Computed values

GaCd2Ca3 in #164; r²SCAN; average imaginary part of the interband relative permittivity (800–2500 nm) 17
W2Ti4C3P3 in #15; r²SCAN; average imaginary part of the interband relative permittivity (800–2500 nm) 35